DFT results

[r2SCAN-D4/SMD//B3LYP-D4 with 12 explicit outer waters] aqueous-phase conversion of [TaF5(OH)]⁻ to [TaF6]⁻ by HF with release of H2O (remark: not checked against measurements, and ωB97M-V/SMD's mean absolute error on binding constants is 1.8 log units): log_10 K (25 °C) = -0.4
[rev-vdW-DF2] RuO(ads) on O-precovered Ru(0001) with an O areal density of 3.9 × 10^14 cm⁻², slab cell with a surface area of 1.02 nm² (remark: this method missed its lab check on clean surfaces): energy of formation from Ru(s), H2O(g) and H2(g) = 1.96 eV, weakening of adsorption relative to the clean surface (positive if weaker) = 0.74 eV
[DFT (r2SCAN)] Ru at the symmetric Σ7 [-111] tilt grain boundary on the (321) plane in bcc Mo, Mo substitutional site, 2.0 Å off the boundary plane, 1 solute/0.93 nm² (remark: this method missed its lab check): solute segregation energy, referenced to a substitutional site in bulk Mo (negative values favour segregation) = -0.47 eV
[r2SCAN+rVV10] a-Si3N4 with 4.3 NH2/nm² and 4.3 NH/nm², trichloro(cyclopentadienyl)hafnium adsorbed, in-plane cell area 1.16 nm² (remark: one patch of a glass that a learned potential made; the slab has a lower form): Δμz of the cell on adsorption, with z along the outward normal and positive meaning positive end outward = -0.62 e Å, zero-point energy (ZPE) contribution to the adsorption energy = 0.10 eV, harmonic ΔS of adsorption at 250 °C and 1 bar = -227 J/(mol K)
[hybrid DFT (HSE06)] naldrettite (Pd2Sb), r2SCAN-relaxed structure, a < c < b: average carrier speed at the Fermi level = 6.38 ×10⁵ m/s
[ωB97M-V//r2SCAN+rVV10] amorphous SiO2 with 4.1 Si-CH3 per nm², etch step (*O)3Si(CH3) + HF(g) → (*O)3SiF + CH4(g) (HF replacing CH3), starting geometry around one Si atom: Si-O bonds of 1.62, 1.64 and 1.67 Å, Si-C bond of 1.85 Å, in a cell of 1.45 nm² (remark: not checked against measurements; one patch of a glass that a learned potential made; one site of one small amorphous model): adsorption energy before reaction (negative if bound) = -0.40 eV
[HSE06 on r2SCAN geometries] amorphous InGaZnO4 generated with a cooling rate of 270 K/ps, O vacancy (charge +1; the missing O was bonded to 1 In and 3 Zn; nearest metals In at 1.8 Å, Zn at 2.2 Å, Zn at 2.4 Å, Zn at 2.5 Å and Ga at 3.5 Å) (remark: not checked against measurements; a learned potential made the glass; it may ionize in a larger cell; this form is never the stable one in HSE06): overall ESR hyperfine broadening from In, Ga and H nuclei (standard deviation σ) = 373.0 mT, standard deviation of the full EPR spectrum due to In, Ga and H hyperfine splittings excluding the largest-contributing nucleus = 12.2 mT, spin participation ratio (as a fraction of a cell of about 170 atoms) = 0.036
[ωB97M-V//r2SCAN+rVV10] amorphous Si2N2O with 1.7 NH2, 3.4 OH and 3.4 NH per nm², reaction NH2* + H2O2 → OOH* + NH3 (surface group's replacement), 1.18 nm² cell (remark: not checked against measurements; one patch of a glass that a learned potential made): adsorption energy before reaction (negative if bound) = -0.72 eV, reaction energy ΔE, separated reactants → separated products, at the most favorable site found = -0.55 eV